Computed values

SrSc2Se4 (Cmcm) was studied in r2SCAN+rVV10 shifted to the HSE06 gap, where its refractive index along the a axis at 589 nm equals 3.11, its refractive index along the b axis at 589 nm equals 3.05 and its n (E ∥ c, λ = 589 nm) equals 3.06.
Within r2SCAN shifted to the HSE06 gap+SOC, triclinic PbAsF5 (P1) is found to have a 589 nm refractive index along an indicatrix axis inclined at 33° to a of 1.74, a refractive index at 589 nm for light polarized at 29° to b of 1.77 and a refractive index at 589 nm at 32° to the c axis of 1.82.
Within r2SCAN+rVV10 shifted to the HSE06 gap, tetragonal silver lead plutonium chloride AgPbPuCl6 (P42nm) is found to have an ordinary index no at 589 nm (E ⊥ c) of 1.84 and a n (E ∥ c, λ = 589 nm) of 1.87.
Within r2SCAN shifted to the HSE06 gap, monoclinic strontium calcium titanium oxide Sr2CaTi3O9 (Pm) is found to have a refractive index at 589 nm at 20° to the c axis of 2.27, a refractive index along the b axis at 589 nm of 2.29 and a 589 nm refractive index along an indicatrix axis inclined at 20° to a of 2.30.
Within r2SCAN shifted to the HSE06 gap, orthorhombic potassium lutetium double molybdate (Pbcn) is found to have a refractive index along the a axis at 589 nm of 2.01, a refractive index along the b axis at 589 nm of 2.01 and a n (E ∥ c, λ = 589 nm) of 2.00.
Within r2SCAN shifted to the HSE06 gap, orthorhombic cesium cadmium palladium fluoride CsCdPdF6 (Imma) is found to have a refractive index along the a axis at 589 nm of 1.64, a refractive index along the b axis at 589 nm of 2.63 and a n (E ∥ c, λ = 589 nm) of 1.66.
monoclinic cesium barium arsenide CsBaAs3 (C2/m) was studied in r2SCAN+rVV10 shifted to the HSE06 gap, where its refractive index along the a axis at 589 nm equals 2.62, its refractive index at 589 nm normal to the ab plane equals 3.15 and its refractive index along the b axis at 589 nm equals 3.20.
rhombohedral sodium actinium neptunium sulfide Na4Ac3NpS8 (R-3m) was studied in r2SCAN+rVV10 shifted to the HSE06 gap, where its ordinary index no at 589 nm (E ⊥ c) equals 2.42 and its n (E ∥ c, λ = 589 nm) equals 2.16.
rhombohedral RbIn3Cr2O8(OH)6 (R-3m) was studied in r2SCAN shifted to the HSE06 gap, where its ordinary index no at 589 nm (E ⊥ c) equals 1.90 and its n (E ∥ c, λ = 589 nm) equals 1.94.
orthorhombic Ba3Sb2O (Pbam) was studied in r2SCAN+rVV10 shifted to the HSE06 gap, where its refractive index along the a axis at 589 nm equals 3.31, its refractive index along the b axis at 589 nm equals 2.91 and its n (E ∥ c, λ = 589 nm) equals 2.94.
tetragonal barium lanthanum selenide BaLa2Se4 (I-42d) was studied in r2SCAN+rVV10 shifted to the HSE06 gap, where its ordinary index no at 589 nm (E ⊥ c) equals 2.94 and its n (E ∥ c, λ = 589 nm) equals 2.91.
EuB5O7F3 (Cmc21) was studied in r2SCAN shifted to the HSE06 gap, where its refractive index along the a axis at 589 nm equals 1.56, its refractive index along the b axis at 589 nm equals 1.50 and its n (E ∥ c, λ = 589 nm) equals 1.55.
Within r2SCAN shifted to the HSE06 gap, monoclinic rubidium plutonium niobium oxide RbPuNbO6 (C2) is found to have a refractive index at 589 nm at 17° to the c axis of 1.75, a refractive index along the b axis at 589 nm of 1.91 and a 589 nm refractive index along an indicatrix axis inclined at 21° to a of 1.98.
monoclinic magnesium manganese sulfide MgMn2S4 (P2/m) was studied in r2SCAN shifted to the HSE06 gap, where its refractive index at 589 nm at 42° to the c axis equals 3.00, its refractive index along the b axis at 589 nm equals 3.70 and its 589 nm refractive index along an indicatrix axis inclined at 44° to a equals 3.96.
Within r2SCAN shifted to the HSE06 gap, orthorhombic cobalt indium zirconium sulfide CoInZrS3 (Cmcm) is found to have a refractive index along the a axis at 589 nm of 3.87, a refractive index along the b axis at 589 nm of 3.80 and a n (E ∥ c, λ = 589 nm) of 4.09.
monoclinic silver indium fluoride Ag3InF6 (P21/c) was studied in r2SCAN shifted to the HSE06 gap, where its 589 nm refractive index along an indicatrix axis inclined at 59° to a equals 1.68, its refractive index along the b axis at 589 nm equals 1.70 and its refractive index at 589 nm at 27° to the c axis equals 1.70.
Within r2SCAN+U shifted to the HSE06 gap, Ca2V(PO4)(P2O7) (P21/c) is found to have a 589 nm refractive index along an indicatrix axis inclined at 4° to a of 1.69, a refractive index along the b axis at 589 nm of 1.71 and a 589 nm index of refraction with vibration direction nearly normal to (001) of 1.73.
NdTa3O9 (P21/m) was studied in r2SCAN shifted to the HSE06 gap, where its refractive index at 589 nm at 17° to the c axis equals 2.11, its 589 nm refractive index along an indicatrix axis inclined at 20° to a equals 2.19 and its refractive index along the b axis at 589 nm equals 2.22.
monoclinic (VO)2(SeO3)2·5H2O (C2/c) was studied in r2SCAN+U+rVV10 shifted to the HSE06 gap, where its index of refraction at 589 nm approximately perpendicular to the bc-plane equals 1.74, its refractive index along the b axis at 589 nm equals 1.80 and its refractive index at 589 nm at 3° to the c axis equals 1.84.
Within r2SCAN shifted to the HSE06 gap, LiInSi2O6 clinopyroxene is found to have a refractive index at 589 nm normal to the bc plane of 1.67, a refractive index along the b axis at 589 nm of 1.68 and a n (E ∥ c, λ = 589 nm) of 1.69.
Within r2SCAN shifted to the HSE06 gap, tetragonal magnesium manganese selenide MgMnSe2 (P4/mmm) is found to have an ordinary index no at 589 nm (E ⊥ c) of 2.82 and a n (E ∥ c, λ = 589 nm) of 2.81.
orthorhombic cesium plutonium niobium oxide CsPuNbO6 (Imma) was studied in r2SCAN shifted to the HSE06 gap, where its refractive index along the a axis at 589 nm equals 2.36, its refractive index along the b axis at 589 nm equals 2.47 and its n (E ∥ c, λ = 589 nm) equals 2.30.
rhombohedral RbKB2Br8 (R-3) was studied in r2SCAN+rVV10 shifted to the HSE06 gap, where its ordinary index no at 589 nm (E ⊥ c) equals 1.79 and its n (E ∥ c, λ = 589 nm) equals 1.78.
orthorhombic intermetallic Ba2MgBi2 (Ibam) was studied in r2SCAN+rVV10 shifted to the HSE06 gap, where its refractive index along the a axis at 589 nm equals 4.09, its refractive index along the b axis at 589 nm equals 4.19 and its n (E ∥ c, λ = 589 nm) equals 3.82.